{"compound": "KLiPaSe3", "space_group": "Cmcm", "method": "r2SCAN+rVV10", "electron effective mass [m_e]": 6.70}
{"compound": "AuCr2HS4", "space_group": "P-6m2", "method": "r²SCAN", "electron effective mass [m_e]": 0.86}